Substitutional Ag on the Ni site (AgNi) in cubic NiSi2 (nickel disilicide) [Fm-3m, #225] was studied in r2SCAN meta-GGA (remark: not checked against measurements), where its elastic dipole P, with Pij = P δij (positive for expansion of the host) equals 15.7 eV.
Substitutional Ru on the Zr site (RuZr) in rock-salt zirconium(III) nitride was studied in DFT (PBEsol) (remark: not checked against measurements), where its elastic dipole P, with Pij = P δij (positive for expansion of the host) equals -6.8 eV.
Within r2SCAN meta-GGA, substitutional Zr on the Al site (ZrAl) in CsCl-type ruthenium monoaluminide (remark: not checked against measurements) is found to have an elastic dipole P, with Pij = P δij (positive for expansion of the host) of 11.8 eV.
Re on Rh's site in Rh [Fm-3m] was studied in RPBE (remark: the same calculation in PBEsol missed its lab check), where its elastic dipole P, with Pij = P δij (positive for expansion of the host) equals 0.8 eV.
Within DD-r2SCAN, substitutional Sb on the Si site (SbSi) in zinc-blende SiGe (chemically ordered alloy, most stable configuration at every charge state) (remark: not checked against measurements) is found to have a principal value of the isotropic elastic dipole tensor, P, for q = +1 and EF = E_VBM (positive = expansive) of 7.4 eV.
Cu on Ta's site in Ta [Im-3m] was studied in DFT (PBEsol) (remark: this method missed its lab check), where its elastic dipole P, with Pij = P δij (positive for expansion of the host) equals -6.8 eV.
Li on Ni's site in Ni [Fm-3m] was studied in DFT (PBEsol) (remark: the same calculation in RPBE missed its lab check), where its elastic dipole P, with Pij = P δij (positive for expansion of the host) equals -0.3 eV.
Substitutional Sb on the Ta site (SbTa) in rock-salt tantalum(IV) carbide [Fm-3m, #225] was studied in DFT (PBEsol) (remark: not checked against measurements), where its elastic dipole P, with Pij = P δij (positive for expansion of the host) equals 11.0 eV.
Within HSE06 hybrid DFT, C on As's site in cubic BAs [F-43m] (in its lowest form at each charge) (remark: not checked against measurements) is found to have a principal value of the isotropic elastic dipole tensor, P, for q = -1 and EF = E_VBM (positive = expansive) of -15.5 eV.
Within r2SCAN meta-GGA, substitutional Ga on the Sc site (GaSc) in L12 scandium trialuminide (remark: not checked against measurements) is found to have an elastic dipole P, with Pij = P δij (positive for expansion of the host) of 0.7 eV.
Within HSE06 hybrid DFT, interstitial Sc in diamond cubic Si [Fd-3m] (in its lowest form at each charge) (remark: the spin is unsure) is found to have a triply degenerate eigenvalue of the elastic dipole tensor (q = 0, > 0 for dilatation of the crystal) of 6.6 eV.
Cl on As's site in zinc-blende GaAs [F-43m] (in its lowest form at each charge) was studied in r2SCAN meta-GGA, where its principal value of the isotropic elastic dipole tensor, P, for q = +2 and EF = E_VBM (positive = expansive) equals 5.7 eV.
Substitutional Pd (PdAg) in Ag (metallic silver) was studied in RPBE (remark: the same calculation in PBEsol missed its lab check), where its elastic dipole P, with Pij = P δij (positive for expansion of the host) equals -1.8 eV.
Within HSE06 hybrid DFT, substitutional S on the N site (SN) in cubic BN (boron nitride) [F-43m, #216] (lowest-energy configuration for each charge state) (remark: not checked against measurements) is found to have a principal value of the isotropic elastic dipole tensor, P, for q = +1 and EF = E_VBM (positive = expansive) of 23.1 eV.
Co on C's site in C [Fd-3m] (in its lowest form at each charge) was studied in HSE06 hybrid DFT, where its principal value of the isotropic elastic dipole tensor, P, for q = +1 and EF = E_VBM (positive = expansive) equals 21.0 eV.
Within HSE06 hybrid DFT, substitutional Mg (MgGe) in Ge (germanium) (lowest-energy configuration for each charge state) is found to have a principal value of the isotropic elastic dipole tensor, P, for q = -2 and EF = E_VBM (positive = expansive) of 5.7 eV.
Substitutional Ge on the Al site (GeAl) in CsCl-type nickel monoaluminide was studied in RPBE (remark: not checked against measurements), where its elastic dipole P, with Pij = P δij (positive for expansion of the host) equals 0.8 eV.
Within DFT (PBEsol), substitutional Rh (RhAu) in Au (gold) (remark: this method missed its lab check) is found to have an elastic dipole P, with Pij = P δij (positive for expansion of the host) of -3.9 eV.
Within RPBE, B at an interstitial site (B_i) in Al (aluminium) (in the lowest-energy configuration along its migration path) (remark: the same calculation in PBEsol missed its lab check) is found to have an elastic dipole P, with Pij = P δij (positive for expansion of the host) of 5.0 eV.
Substitutional Zr (ZrCu) in Cu (copper) was studied in RPBE (remark: the same calculation in PBEsol missed its lab check), where its elastic dipole P, with Pij = P δij (positive for expansion of the host) equals 9.2 eV.
Cr on Ti's site in rock-salt TiC [Fm-3m] was studied in RPBE (remark: not checked against measurements), where its elastic dipole P, with Pij = P δij (positive for expansion of the host) equals -5.6 eV.
Substitutional Ti on the Mg site (TiMg) in MgO (magnesium monoxide) (lowest-energy configuration for each charge state) was studied in r2SCAN meta-GGA (remark: not checked against measurements), where its principal value of the isotropic elastic dipole tensor, P, for q = +2 and EF = E_VBM (positive = expansive) equals 3.5 eV.
A P vacancy defect (VP) in InP (indium monophosphide) (lowest-energy configuration for each charge state) was studied in DD-r2SCAN, where its principal value of the isotropic elastic dipole tensor, P, for q = +3 and EF = E_VBM (positive = expansive) equals 12.5 eV.
Within DFT (PBEsol), substitutional Ag (AgMo) in Mo (molybdenum) (remark: this method missed its lab check) is found to have an elastic dipole P, with Pij = P δij (positive for expansion of the host) of 1.9 eV.
Within DFT (PBEsol), In on Ti's site in rock-salt TiN [Fm-3m] (remark: not checked against measurements) is found to have an elastic dipole P, with Pij = P δij (positive for expansion of the host) of 12.9 eV.
Within RPBE, substitutional Si (SiCo) in fcc cobalt metal (remark: this method missed its lab check) is found to have an elastic dipole P, with Pij = P δij (positive for expansion of the host) of -1.0 eV.
Within DFT (PBEsol), substitutional Sn (SnIr) in Ir (iridium) (remark: this method missed its lab check) is found to have an elastic dipole P, with Pij = P δij (positive for expansion of the host) of 11.5 eV.
Within DD-r2SCAN, Al on As's site in zinc-blende AlAs [F-43m] (in its lowest form at each charge) (remark: not checked against measurements) is found to have a principal value of the isotropic elastic dipole tensor, P, for q = +1 and EF = E_VBM (positive = expansive) of 5.3 eV.
Substitutional Co on the Ga site (CoGa) in GaP (gallium monophosphide) (lowest-energy configuration for each charge state) was studied in DD-r2SCAN (remark: not checked against measurements), where its principal value of the isotropic elastic dipole tensor, P, for q = -1 and EF = E_VBM (positive = expansive) equals -1.8 eV.
Substitutional Fe on the Co site (FeCo) in fluorite-type cobalt disilicide [Fm-3m, #225] was studied in RPBE (remark: not checked against measurements), where its elastic dipole P, with Pij = P δij (positive for expansion of the host) equals 0.7 eV.